orthorhombic Pca2₁ HfO2 with Ce on 12.5% of cation sites, the dopants ordered in consecutive neighbouring cation planes perpendicular to the polar phase's b axis, no applied stress or strain, modeled with a Hf28Ce4O64 cell; r2SCAN+rVV10; theoretical density: 10.009 g/cm^3; effective frequency of the polar phonons: 289 cm-1